Simulation summary

crystal, symmetry, case, method, result
rhombohedral MgZnO2, "R-3m, No. 166", under uniaxial strain of -0.5% in the [11-20] direction, PBEsol, wavenumber of the lowest-lying optical phonon at the Brillouin zone centre (negative if imaginary) 108.0 1/cm; ⟨ε∞⟩ 4.102; direction-averaged n(0) 2.025
tetragonal Mn4CoPtNi2, "P4mm, No. 99", -, PET-OMat-S (machine-learned potential), wavenumber of the lowest-lying optical phonon at the Brillouin zone centre (negative if imaginary) 78.77 1/cm
OsSb2, Pnnm, -1% uniaxial strain along [100], r²SCAN, wavenumber of the lowest-lying optical phonon at the Brillouin zone centre (negative if imaginary) 99.56 1/cm
Mn6IrNi, P4/mmm, -, MACE-MPA-0 (machine-learned potential), wavenumber of the lowest-lying optical phonon at the Brillouin zone centre (negative if imaginary) 116.5 1/cm